Task: estimate the PBEsol on HSE06 geometries result for Si on Zr's site in monoclinic ZrO2 (P21/c) (charge -1, spin 1/2, about C1 symmetry, nucleus: Zr with 7 O at 2.04 to 2.28 Å, 3.46 Å from the atom with the most spin) (remark: the isotropic part is numerically unsure by about 3 MHz; the isotropic part lacks core polarization).
Answer: isotropic component of the ⁹¹Zr hyperfine tensor -7.50 MHz

Task: estimate the PBEsol on HSE06 geometries result for La incorporated on the Hf sublattice (LaHf) in ordered Hf₀.₅Zr₀.₅O₂ (Pc, monoclinic) (polar orthorhombic phase, Hf and Zr in alternate (001) planes, charge 0, spin 1/2, about C1 symmetry, nucleus: Zr with 7 O at 2.05 to 2.23 Å, 3.18 Å from the atom with the most spin) (remark: a lower, rearranged state exists; the defect's images may have set the spin's place; the isotropic part is numerically unsure by about 3 MHz; the isotropic part lacks core polarization).
Answer: isotropic component of the ⁹¹Zr hyperfine tensor 4.51 MHz

Q: What does r2SCAN on HSE06 geometries give for N incorporated on the O sublattice (NO) in zircon-type ZrSiO₄ (charge 0, spin 1/2, about Cs symmetry, nucleus: Zr with 7 O at 2.13 to 2.33 Å and 1 N at 2.28 Å, 2.28 Å from the atom with the most spin) (remark: the isotropic part is numerically unsure by about 3 MHz; the isotropic part lacks core polarization; in a test radical the isotropic part was over 25% off the all-electron value)?
A: The isotropic component of the ⁹¹Zr hyperfine tensor is 9.59 MHz.